Task: estimate the DFT-PBEsol result for MgZnSi (space group F-43m).
Answer: ρ(300 K) 17 μΩ cm

Q: What does DFT-PBEsol give for Ti₂W₇ (space group P3̄m1, trigonal)?
A: The ρ(300 K) is 8 μΩ cm.